Computed values

Formula; Case; Method; Minimum adsorbate–surface Al–Ni distance [Å]; Shortest adsorbate-surface Al-Al bond length [Å]; Length of the Al–C bond in the adsorbed state [Å]; Length of the C–H bond in the adsorbed state [Å]
Al(CH3) adsorbed on Al/Ni-terminated NiAl(110) precovered with 5.3 Al(CH3) per nm²; A = 0.94 nm²; rev-vdW-DF2; 2.34; 2.79; 1.97; 1.10